DFT results

Cd₅HgTe₆ (C2) by HSE06 -> computed Eg^dir 1.212 eV